Computed values

Formula & Symmetry & System & Functional & Remark & Result \\
\hline
Pb3Si2C3 & P3m1 & - & rev-vdW-DF2 & - & DOS near EF (about ±0.2 eV) 0.197 states/eV per atom \\
Ni2InBi & Pmn21 & - & r²SCAN & - & DOS near EF (about ±0.2 eV) 0.543 states/eV per atom \\
SrAg2Si2(100) surface & I4/mmm & t_film = 6.6 Å & r²SCAN+D3(BJ) & doubtful & DOS near EF (about ±0.2 eV) 0.322 states/eV per atom \\
Cu3Au-type MnPt3(111) surface & - & t_film = 8.9 Å & r²SCAN & doubtful & DOS near EF (about ±0.2 eV) 0.827 states/eV per atom; spin polarization near the Fermi level -9.21 % \\
WCoSi & Pnma & (100) surface, 6.0 Å film & PW91 & - & DOS near EF (about ±0.2 eV) 0.715 states/eV per atom \\
TaWMo & Fmm2 & - & DFT-LDA & - & DOS near EF (about ±0.2 eV) 0.487 states/eV per atom; Fermi-surface average of vF 7.559 10⁵ m/s \\
RuCoSi2(001) surface & P21 & t_film = 9.1 Å & GGA-PBE & - & DOS near EF (about ±0.2 eV) 0.480 states/eV per atom; largest local spin magnetic moment μ_spin 0.000 Bohr magnetons \\
δ′-dititanium nitride(001) surface & I41/amd & t_film = 8.8 Å & rev-vdW-DF2 & - & DOS near EF (about ±0.2 eV) 0.563 states/eV per atom \\